Calculated properties

elementary step CHNH* + * → HCN* + H* on Ru(10$\bar{1}$1) by non-spin-polarized r2SCAN+rVV10//rev-vdW-DF2 (remark: the same calculation in rev-vdW-DF2 missed its lab check; these minima needn't be the lowest) => forward reaction barrier relative to the local minimum directly before the TS 1.175 eV, reverse barrier height measured from the first local minimum past the saddle point 1.091 eV
the reaction CF3* → CF2* + F* on Ir(111) by non-spin-polarized r2SCAN+rVV10//rev-vdW-DF2 (remark: the same calculation in rev-vdW-DF2 missed its lab check; these minima needn't be the lowest) => forward reaction barrier relative to the local minimum directly before the TS 0.285 eV, reverse barrier height measured from the first local minimum past the saddle point 0.252 eV
the reaction CHCCHCCH* → CHCCH* + CHC* on Mo(110) by non-spin-polarized r2SCAN+rVV10//rev-vdW-DF2 (remark: the same calculation in rev-vdW-DF2 missed its lab check; these minima needn't be the lowest) => forward reaction barrier relative to the local minimum directly before the TS 0.917 eV, reverse barrier height measured from the first local minimum past the saddle point 0.075 eV
the reaction CH3CH2CH* → CH3CH2C* + H* on CsCl-type RuSi(110) by non-spin-polarized r2SCAN+rVV10//rev-vdW-DF2 in VASP (remark: the same calculation in rev-vdW-DF2 missed its lab check; these minima needn't be the lowest) => forward reaction barrier relative to the local minimum directly before the TS 0.204 eV, reverse barrier height measured from the first local minimum past the saddle point 0.282 eV
splitting of AlH(CH$_{3}$)* into Al(CH$_{3}$)* and H* on the CoAl(110) facet by non-spin-polarized r2SCAN+rVV10//rev-vdW-DF2 in VASP (remark: the same calculation in rev-vdW-DF2 missed its lab check; these minima needn't be the lowest) => forward reaction barrier relative to the local minimum directly before the TS 0.035 eV, reverse barrier height measured from the first local minimum past the saddle point 0.129 eV
formation of CH$_{2}$CN* and CH$_{2}$* from CH$_{2}$C(CH$_{2}$)N* on NiSi(111) by non-spin-polarized r2SCAN+rVV10//rev-vdW-DF2 (remark: the same calculation in rev-vdW-DF2 missed its lab check; these minima needn't be the lowest) => forward reaction barrier relative to the local minimum directly before the TS 1.091 eV, reverse barrier height measured from the first local minimum past the saddle point 0.226 eV
formation of AlH* and CH$_{2}$CHCH$_{2}$* from AlH(CH$_{2}$CHCH$_{2}$)* on RhAl(110) by non-spin-polarized r2SCAN+rVV10//rev-vdW-DF2 (remark: the same calculation in rev-vdW-DF2 missed its lab check; these minima needn't be the lowest) => forward reaction barrier relative to the local minimum directly before the TS 0.784 eV, reverse barrier height measured from the first local minimum past the saddle point 0.440 eV
the reaction RhH(CO)4* → RhH(CO)3* + CO* on Rh(111) by non-spin-polarized r2SCAN+rVV10//rev-vdW-DF2 (remark: the same calculation in rev-vdW-DF2 missed its lab check; these minima needn't be the lowest) => forward reaction barrier relative to the local minimum directly before the TS 0.014 eV, reverse barrier height measured from the first local minimum past the saddle point 0.384 eV